Computed values

crystal, system, method, remark, thermochemical threshold energy at 0 K [eV]
gas-phase ion-pair formation e⁻ + PH2(OSiMe3) → PH(OSiMe3)⁺ + H⁻ + e⁻, -, CCSD(T)//ωB97X-D3(BJ), not checked against measurements, 9.96
gas-phase reaction e + CHClBrI → CClBrI + H⁺ + 2e, -, PBE0-D3(BJ)//ωB97X-D3(BJ), -, 17.37
gas-phase ion-pair formation e⁻ + Mo(PhEt)(CO)2 → Mo(CO)2⁻ + PhEt⁺ + e⁻, PhEt: ethylbenzene, r2SCAN-D4//ωB97X-D3(BJ), not checked against measurements, 9.99
the gas-phase dissociative electron attachment e⁻ + ZrH2F2 → ZrHF2⁻ + H, -, ωB97M-V//ωB97X-D3(BJ), not checked against measurements, 2.33
gas-phase dissociative electron attachment e⁻ + GaMe(NH2) → GaMe + NH2⁻, -, PBE0-D3(BJ)//ωB97X-D3(BJ), not checked against measurements, 1.58
gas-phase dissociative ionization e⁻ + SnMe(CF3) → Sn(CF3)⁺ + CH3 + 2 e⁻, -, r2SCAN-D4//ωB97X-D3(BJ), not checked against measurements, 10.03
gas-phase reaction e + GeH2Br2 → GeHBr2 + H⁺ + 2e, -, B2GP-PLYP-D3(BJ)//ωB97X-D3(BJ), not checked against measurements, 16.84
gas-phase dissociative electron attachment e⁻ + SnCl2(NEt2) → SnCl(NEt2)⁻ + Cl, -, r2SCAN-D4//ωB97X-D3(BJ), not checked against measurements, 1.54
gas-phase ion-pair dissociation e⁻ + AsF2Br → AsFBr⁺ + F⁻ + e⁻, -, ωB97M-V//ωB97X-D3(BJ), not checked against measurements, 10.00
the gas-phase dissociative electron attachment e⁻ + FeOCl2 → FeCl2⁻ + O, -, B2GP-PLYP-D3(BJ)//ωB97X-D3(BJ), not checked against measurements; spin-contaminated, -0.62
gas-phase dissociative ionization e⁻ + SiMe2I → SiMe2⁺ + I + 2 e⁻, -, r2SCAN-D4//ωB97X-D3(BJ), not checked against measurements, 10.16
gas-phase dissociative electron attachment e⁻ + MoOCl(NMe2) → MoO(NMe2) + Cl⁻, -, B2GP-PLYP-D3(BJ)//ωB97X-D3(BJ), not checked against measurements; a ground state's spin is unsure, 0.99
gas-phase ion-pair formation e⁻ + Ta(NtBu)F → Ta(NtBu)⁺ + F⁻ + e⁻, -, ωB97M-V//ωB97X-D3(BJ), not checked against measurements; spin-contaminated; a ground state's spin is unsure, 9.69
gas-phase dissociative electron attachment e⁻ + WOCl4(SMe2) → WOCl3(SMe2) + Cl⁻, -, B2GP-PLYP-D3(BJ)//ωB97X-D3(BJ), not checked against measurements, -0.98
gas-phase dipolar dissociation e⁻ + ScCl3(AsH3) → ScCl3⁻ + AsH3⁺ + e⁻, -, PBE0-D3(BJ)//ωB97X-D3(BJ), not checked against measurements, 8.66
the gas-phase dissociative electron attachment e⁻ + GaH3(thf) → GaH2(thf) + H⁻, thf: tetrahydrofuran, r2SCAN-D4//ωB97X-D3(BJ), not checked against measurements, 2.76
the gas-phase ion-pair formation e⁻ + 4-FC6H4NH2 → C6H6N⁺ (SMILES Nc1cc[c]cc1) + F⁻ + e⁻, parent molecule: 4-fluoroaniline, CCSD(T)//ωB97X-D3(BJ), not checked against measurements, 9.75
the gas-phase ion-pair formation e⁻ + acac → CH3CCHC(O)CH3⁺ + O⁻ + e⁻, parent molecule: the neutral radical of the acetylacetonato ligand, r2SCAN-D4//ωB97X-D3(BJ), not checked against measurements, 11.41
gas-phase reaction e + AlH2I → AlHI + H⁺ + 2e, -, PBE0-D3(BJ)//ωB97X-D3(BJ), not checked against measurements, 16.91
the gas-phase dissociative electron attachment e⁻ + TiCl3I → TiCl2I + Cl⁻, -, r2SCAN-D4//ωB97X-D3(BJ), not checked against measurements, 0.59
the gas-phase ion-pair formation e⁻ + Ni(CO)2(PF3) → Ni(CO)2⁺ + PF3⁻ + e⁻, -, PBE0-D3(BJ)//ωB97X-D3(BJ), not checked against measurements; the double hybrid and the other functionals disagree, 9.03
gas-phase dissociative ionization e⁻ + SnMe2(OMe)2 → SnMe(OMe)2 + CH3⁺ + 2 e⁻, -, ωB97M-V//ωB97X-D3(BJ), not checked against measurements, 12.65
gas-phase ion-pair dissociation e⁻ + MoSCl2 → MoSCl⁺ + Cl⁻ + e⁻, -, r2SCAN-D4//ωB97X-D3(BJ), not checked against measurements, 8.90
gas-phase dissociative ionization e⁻ + SnMe3(OiPr) → SnMe2(OiPr)⁺ + CH3 + 2 e⁻, -, ωB97M-V//ωB97X-D3(BJ), not checked against measurements, 9.35